Calculated properties

3C-carborundum, Pb atom occupying a Si lattice site
functional: DD-RSH-CAM
distance between Pb and its nearest neighbor C in the 0 charge state: 2.15 Å
off-center displacement of Pb (charge state 0): 0.00 Å